Simulation summary

With DFT (r2SCAN), we obtain for Sc2TiCo2 (C2/c) an average Bader volume of Sc of 11.9 Å3, an average Bader volume of Ti of 14.2 Å3 and an average Bader volume of Co of 22.2 Å3.
With r²SCAN+rVV10, we obtain for InTiPSe5 (C2/m) an average Bader volume of In of 31.4 Å3, an average Bader volume of Ti of 9.8 Å3, an average Bader volume of P of 14.8 Å3 and an average Bader volume of Se of 31.9 Å3.
Calculations on KBaNpS4 (I4mm) with r²SCAN+rVV10 yield an average Bader volume of K of 22.6 Å3, an average Bader volume of Ba of 29.5 Å3, an average Bader volume of Np of 17.4 Å3 and an average Bader volume of S of 34.6 Å3.
Calculations on tetragonal AgGa2Al9 (P4/mmm, No. 123) with DFT (r2SCAN) yield an average Bader volume of Ag of 21.0 Å3, an average Bader volume of Ga of 19.1 Å3 and an average Bader volume of Al of 15.7 Å3.
With r²SCAN+rVV10, we obtain for C24H26Cl2N4O12 (P2/c) an average Bader volume of C of 8.8 Å3, an average Bader volume of H of 3.4 Å3, an average Bader volume of O of 17.5 Å3, an average Bader volume of N of 14.2 Å3 and an average Bader volume of Cl of 36.6 Å3.
Calculations on trigonal KTlCr2O8 (P-3, No. 147) with DFT (r2SCAN) yield an average Bader volume of K of 19.7 Å3, an average Bader volume of Tl of 15.2 Å3, an average Bader volume of Cr of 7.4 Å3 and an average Bader volume of O of 17.2 Å3.
With DFT (r2SCAN), we obtain for tetragonal Ca4PS2Cl (I4/mmm, No. 139) an average Bader volume of Ca of 13.7 Å3, an average Bader volume of P of 37.7 Å3, an average Bader volume of S of 34.3 Å3 and an average Bader volume of Cl of 29.8 Å3.
Calculations on V2RuRh3 (P2/m) with DFT (r2SCAN) yield an average Bader volume of V of 9.6 Å3, an average Bader volume of Ru of 14.2 Å3 and an average Bader volume of Rh of 15.8 Å3.
With DFT (r2SCAN), we obtain for Pb3Bi2F12 (P1) an average Bader volume of Pb of 21.0 Å3, an average Bader volume of Bi of 17.3 Å3 and an average Bader volume of F of 13.9 Å3.
With DFT (r2SCAN), we obtain for tetragonal Nb2Ni9Au (P4/mmm, No. 123) an average Bader volume of Nb of 12.1 Å3, an average Bader volume of Ni of 11.5 Å3 and an average Bader volume of Au of 17.1 Å3.
Calculations on orthorhombic Sc2Ru3Ga3 (Pmmm, No. 47) with DFT (r2SCAN) yield an average Bader volume of Sc of 9.6 Å3, an average Bader volume of Ru of 19.3 Å3 and an average Bader volume of Ga of 15.1 Å3.
With DFT (r2SCAN), we obtain for tetragonal TaRhPd2 (P4/mmm, No. 123) an average Bader volume of Ta of 12.8 Å3, an average Bader volume of Rh of 16.0 Å3 and an average Bader volume of Pd of 15.5 Å3.
Calculations on hexagonal V2PtN (P63/mmc, No. 194) with DFT (r2SCAN) yield an average Bader volume of V of 8.7 Å3, an average Bader volume of Pt of 19.7 Å3 and an average Bader volume of N of 9.4 Å3.
Calculations on orthorhombic Fe2Co5Si (Pbam, No. 55) with DFT (r2SCAN) yield an average Bader volume of Fe of 10.2 Å3, an average Bader volume of Co of 11.2 Å3 and an average Bader volume of Si of 11.4 Å3.
Calculations on monoclinic SrIrSn2 (P21/m, No. 11) with DFT (r2SCAN) yield an average Bader volume of Sr of 20.1 Å3, an average Bader volume of Ir of 28.2 Å3 and an average Bader volume of Sn of 27.7 Å3.
Calculations on Rb2Tl2SnBr6 (C2/m) with r²SCAN+rVV10 yield an average Bader volume of Rb of 28.8 Å3, an average Bader volume of Tl of 33.6 Å3, an average Bader volume of Sn of 23.8 Å3 and an average Bader volume of Br of 41.8 Å3.
With DFT (r2SCAN), we obtain for Hf2IrPd (C2/m) an average Bader volume of Hf of 13.6 Å3, an average Bader volume of Ir of 23.5 Å3 and an average Bader volume of Pd of 22.3 Å3.
With r²SCAN+rVV10, we obtain for monoclinic Rb2CeP2S7 (C2, No. 5) an average Bader volume of Rb of 27.6 Å3, an average Bader volume of Ce of 20.3 Å3, an average Bader volume of P of 10.2 Å3 and an average Bader volume of S of 31.4 Å3.
With DFT (r2SCAN), we obtain for orthorhombic Ni3Ge2 (Pnma, No. 62) an average Bader volume of Ni of 11.1 Å3 and an average Bader volume of Ge of 14.5 Å3.
With DFT (r2SCAN), we obtain for tetragonal Ca2MgPt3Zn4 (P-4m2, No. 115) an average Bader volume of Ca of 13.6 Å3, an average Bader volume of Mg of 6.5 Å3, an average Bader volume of Pt of 28.7 Å3 and an average Bader volume of Zn of 17.0 Å3.
Calculations on hexagonal SrLa2Au6 (P6/mmm, No. 191) with DFT (r2SCAN) yield an average Bader volume of Sr of 18.2 Å3, an average Bader volume of La of 21.8 Å3 and an average Bader volume of Au of 26.5 Å3.
Calculations on triclinic PdC8O2N2H10I2 (P-1, No. 2) with r²SCAN+rVV10 yield an average Bader volume of N of 11.9 Å3, an average Bader volume of H of 6.4 Å3, an average Bader volume of Pd of 19.9 Å3, an average Bader volume of C of 10.0 Å3, an average Bader volume of O of 14.5 Å3 and an average Bader volume of I of 48.8 Å3.
Calculations on hexagonal Ba2RhTaO6 (P63/mmc, No. 194) with DFT (r2SCAN) yield an average Bader volume of Ba of 21.6 Å3, an average Bader volume of Rh of 11.5 Å3, an average Bader volume of Ta of 9.0 Å3 and an average Bader volume of O of 12.3 Å3.
Calculations on trigonal TbPuPBr2 (P3m1, No. 156) with r²SCAN+rVV10 yield an average Bader volume of Tb of 17.0 Å3, an average Bader volume of Pu of 21.6 Å3, an average Bader volume of P of 27.7 Å3 and an average Bader volume of Br of 35.7 Å3.
Calculations on Nb2V3W2 (C2/m) with DFT (r2SCAN) yield an average Bader volume of Nb of 17.0 Å3, an average Bader volume of V of 11.8 Å3 and an average Bader volume of W of 19.1 Å3.
Calculations on LaZn2Sn2 (I4/mmm) with DFT (r2SCAN) yield an average Bader volume of La of 25.5 Å3, an average Bader volume of Zn of 17.9 Å3 and an average Bader volume of Sn of 29.0 Å3.
With r²SCAN+rVV10, we obtain for orthorhombic Rb2PtPo2 (Immm, No. 71) an average Bader volume of Rb of 30.1 Å3, an average Bader volume of Pt of 30.7 Å3 and an average Bader volume of Po of 46.1 Å3.
Calculations on LaAgAu (Pmma) with DFT (r2SCAN) yield an average Bader volume of La of 22.6 Å3, an average Bader volume of Ag of 25.1 Å3 and an average Bader volume of Au of 26.1 Å3.
With DFT (r2SCAN), we obtain for trigonal Mo3RuBe8 (P3m1, No. 156) an average Bader volume of Mo of 17.3 Å3, an average Bader volume of Ru of 21.1 Å3 and an average Bader volume of Be of 4.6 Å3.
With r²SCAN+rVV10, we obtain for C7H5BrCl2O2 (P-1) an average Bader volume of C of 9.1 Å3, an average Bader volume of H of 5.3 Å3, an average Bader volume of O of 14.6 Å3, an average Bader volume of Br of 33.2 Å3 and an average Bader volume of Cl of 28.7 Å3.
With DFT (r2SCAN), we obtain for tetragonal YMn4Ge6 (I-42m, No. 121) an average Bader volume of Y of 15.8 Å3, an average Bader volume of Mn of 12.2 Å3 and an average Bader volume of Ge of 19.8 Å3.
Calculations on rutile nickel fluoride (P42/mnm, No. 136) with r²SCAN+U yield an average Bader volume of Ni of 8.8 Å3 and an average Bader volume of F of 12.3 Å3.